Calculated properties

With PBE, we obtain for the (11$\bar{2}$0) surface of YAl$_3$N$_4$ in P3m1, trigonal (d$_{slab}$ = 8.2 Å) an electron affinity of 2.36 eV.